orthorhombic Eu₂TiO₅ by r2SCAN → root-mean-square displacement of europium atoms along a at 298 K 0.068 Å, u_rms(Eu) along b at 298 K 0.061 Å, root-mean-square displacement of europium along the c axis at 298 K 0.070 Å, root-mean-square displacement of titanium atoms along a at 298 K 0.062 Å, u_rms(Ti) along b at 298 K 0.064 Å, root-mean-square displacement of titanium along the c axis at 298 K 0.064 Å
Cu2BeSnTe4 in I-4 by r2SCAN+rVV10 → root-mean-square displacement of copper along the c axis at 298 K 0.123 Å, Cu RMS displacement ⊥ c at 298 K 0.125 Å, root-mean-square displacement of beryllium along the c axis at 298 K 0.114 Å, Be RMS displacement ⊥ c at 298 K 0.116 Å, root-mean-square displacement of tin along the c axis at 298 K 0.100 Å, Sn RMS displacement ⊥ c at 298 K 0.103 Å
Ba3HoRu2O9 in P63/mmc by r2SCAN → root-mean-square displacement of barium along the c axis at 298 K 0.099 Å, Ba RMS displacement ⊥ c at 298 K 0.087 Å, root-mean-square displacement of holmium along the c axis at 298 K 0.058 Å, Ho RMS displacement ⊥ c at 298 K 0.061 Å, root-mean-square displacement of ruthenium along the c axis at 298 K 0.056 Å, Ru RMS displacement ⊥ c at 298 K 0.058 Å
CoGaAlO₄ in P4₁22, #91 by r2SCAN+U → root-mean-square displacement of cobalt along the c axis at 298 K 0.065 Å, Co RMS displacement ⊥ c at 298 K 0.065 Å, root-mean-square displacement of gallium along the c axis at 298 K 0.061 Å, Ga RMS displacement ⊥ c at 298 K 0.060 Å, root-mean-square displacement of aluminum along the c axis at 298 K 0.060 Å, Al RMS displacement ⊥ c at 298 K 0.060 Å
Cs₂ZnH₄ in Pnma, #62 by r2SCAN → root-mean-square displacement of cesium atoms along a at 298 K 0.171 Å, u_rms(Cs) along b at 298 K 0.162 Å, root-mean-square displacement of cesium along the c axis at 298 K 0.163 Å, root-mean-square displacement of zinc atoms along a at 298 K 0.151 Å, u_rms(Zn) along b at 298 K 0.142 Å, root-mean-square displacement of zinc along the c axis at 298 K 0.142 Å
MgCdTe₂ in Pm, #6 by r2SCAN+rVV10 → root-mean-square displacement of tellurium atoms along a at 298 K 0.151 Å, u_rms(Te) along b at 298 K 0.137 Å, root-mean-square displacement of tellurium along the c axis at 298 K 0.151 Å
double perovskite Sr₂TmSbO₆ by r2SCAN → root-mean-square displacement of strontium atoms along a at 298 K 0.083 Å, u_rms(Sr) along b at 298 K 0.088 Å, root-mean-square displacement of strontium along the c axis at 298 K 0.083 Å, root-mean-square displacement of thulium atoms along a at 298 K 0.058 Å, u_rms(Tm) along b at 298 K 0.058 Å, root-mean-square displacement of thulium along the c axis at 298 K 0.058 Å
CuGePS in R3m, #160 by r2SCAN → root-mean-square displacement of copper along the c axis at 298 K 0.096 Å, Cu RMS displacement ⊥ c at 298 K 0.114 Å, root-mean-square displacement of germanium along the c axis at 298 K 0.081 Å, Ge RMS displacement ⊥ c at 298 K 0.080 Å, root-mean-square displacement of phosphorus along the c axis at 298 K 0.080 Å, P RMS displacement ⊥ c at 298 K 0.080 Å
ZnF₃ in R-3c, #167 by r2SCAN → root-mean-square displacement of zinc along the c axis at 298 K 0.078 Å, Zn RMS displacement ⊥ c at 298 K 0.084 Å, root-mean-square displacement of fluorine along the c axis at 298 K 0.123 Å, F RMS displacement ⊥ c at 298 K 0.117 Å
niobium tetrabromide (NbBr₄) in C2/m, #12 by r2SCAN+rVV10 → root-mean-square displacement of niobium atoms along a at 298 K 0.124 Å, u_rms(Nb) along b at 298 K 0.103 Å, root-mean-square displacement of niobium along the c axis at 298 K 0.136 Å, root-mean-square displacement of bromine atoms along a at 298 K 0.153 Å, u_rms(Br) along b at 298 K 0.128 Å, root-mean-square displacement of bromine along the c axis at 298 K 0.155 Å
BaRh₂Ge₂ in I4/mmm, #139 by r2SCAN → root-mean-square displacement of barium along the c axis at 298 K 0.096 Å, Ba RMS displacement ⊥ c at 298 K 0.098 Å, root-mean-square displacement of rhodium along the c axis at 298 K 0.099 Å, Rh RMS displacement ⊥ c at 298 K 0.069 Å, root-mean-square displacement of germanium along the c axis at 298 K 0.098 Å, Ge RMS displacement ⊥ c at 298 K 0.078 Å
Ba₂SrSc₂O₆ in I4/mmm, #139 by r2SCAN → root-mean-square displacement of barium along the c axis at 298 K 0.081 Å, Ba RMS displacement ⊥ c at 298 K 0.085 Å, root-mean-square displacement of strontium along the c axis at 298 K 0.077 Å, Sr RMS displacement ⊥ c at 298 K 0.075 Å, root-mean-square displacement of scandium along the c axis at 298 K 0.071 Å, Sc RMS displacement ⊥ c at 298 K 0.065 Å
inverse trirutile Cr₂TeO₆ by r2SCAN+U → root-mean-square displacement of chromium along the c axis at 298 K 0.048 Å, Cr RMS displacement ⊥ c at 298 K 0.054 Å, root-mean-square displacement of tellurium along the c axis at 298 K 0.042 Å, Te RMS displacement ⊥ c at 298 K 0.047 Å, root-mean-square displacement of oxygen along the c axis at 298 K 0.059 Å, O RMS displacement ⊥ c at 298 K 0.072 Å
Zr₆AlTe₂ in P-62m, #189 by r2SCAN → root-mean-square displacement of zirconium along the c axis at 298 K 0.081 Å, Zr RMS displacement ⊥ c at 298 K 0.081 Å, root-mean-square displacement of aluminum along the c axis at 298 K 0.072 Å, Al RMS displacement ⊥ c at 298 K 0.101 Å, root-mean-square displacement of tellurium along the c axis at 298 K 0.074 Å, Te RMS displacement ⊥ c at 298 K 0.078 Å
Ca₃Te₂S in P-3m1, #164 by r2SCAN+rVV10 → root-mean-square displacement of calcium along the c axis at 298 K 0.102 Å, Ca RMS displacement ⊥ c at 298 K 0.102 Å, root-mean-square displacement of tellurium along the c axis at 298 K 0.094 Å, Te RMS displacement ⊥ c at 298 K 0.095 Å, root-mean-square displacement of sulfur along the c axis at 298 K 0.096 Å, S RMS displacement ⊥ c at 298 K 0.096 Å
Y₂Cu(SO₄)₂(TeO₃)₂ in P-1, #2 by r2SCAN → root-mean-square displacement of yttrium atoms along a at 298 K 0.079 Å, u_rms(Y) along b at 298 K 0.077 Å, root-mean-square displacement of yttrium along the c axis at 298 K 0.082 Å, root-mean-square displacement of copper atoms along a at 298 K 0.073 Å, u_rms(Cu) along b at 298 K 0.097 Å, root-mean-square displacement of copper along the c axis at 298 K 0.091 Å
BaNb₂O₃(PO₄)₂ in R-3c, #167 by r2SCAN → root-mean-square displacement of barium along the c axis at 298 K 0.093 Å, Ba RMS displacement ⊥ c at 298 K 0.114 Å, root-mean-square displacement of niobium along the c axis at 298 K 0.077 Å, Nb RMS displacement ⊥ c at 298 K 0.071 Å, root-mean-square displacement of phosphorus along the c axis at 298 K 0.079 Å, P RMS displacement ⊥ c at 298 K 0.068 Å
CoMnWO₆ in P-31c, #163 by r2SCAN+U → root-mean-square displacement of cobalt along the c axis at 298 K 0.077 Å, Co RMS displacement ⊥ c at 298 K 0.072 Å, root-mean-square displacement of manganese along the c axis at 298 K 0.068 Å, Mn RMS displacement ⊥ c at 298 K 0.057 Å, root-mean-square displacement of tungsten along the c axis at 298 K 0.070 Å, W RMS displacement ⊥ c at 298 K 0.057 Å
Y₄N₂S₃ in C2/m, #12 by r2SCAN → root-mean-square displacement of yttrium atoms along a at 298 K 0.074 Å, u_rms(Y) along b at 298 K 0.069 Å, root-mean-square displacement of yttrium along the c axis at 298 K 0.073 Å, root-mean-square displacement of nitrogen atoms along a at 298 K 0.085 Å, u_rms(N) along b at 298 K 0.075 Å, root-mean-square displacement of nitrogen along the c axis at 298 K 0.081 Å
Cs3NaCr2O8 in P-3m1 by r2SCAN → root-mean-square displacement of cesium along the c axis at 298 K 0.140 Å, Cs RMS displacement ⊥ c at 298 K 0.164 Å, root-mean-square displacement of sodium along the c axis at 298 K 0.164 Å, Na RMS displacement ⊥ c at 298 K 0.149 Å, root-mean-square displacement of chromium along the c axis at 298 K 0.118 Å, Cr RMS displacement ⊥ c at 298 K 0.125 Å
CaV₃O₇ in Pnma, #62 by r2SCAN+U → root-mean-square displacement of oxygen atoms along a at 298 K 0.103 Å, u_rms(O) along b at 298 K 0.097 Å, root-mean-square displacement of oxygen along the c axis at 298 K 0.099 Å
BaPr2ZnO5 in I4/mcm by r2SCAN → root-mean-square displacement of oxygen along the c axis at 298 K 0.090 Å, O RMS displacement ⊥ c at 298 K 0.096 Å
K₂BaCr₂O₈ in R-3m, #166 by r2SCAN → root-mean-square displacement of oxygen along the c axis at 298 K 0.149 Å, O RMS displacement ⊥ c at 298 K 0.163 Å
CoMnTeO6 in P42nm by r2SCAN+U → root-mean-square displacement of oxygen along the c axis at 298 K 0.063 Å, O RMS displacement ⊥ c at 298 K 0.076 Å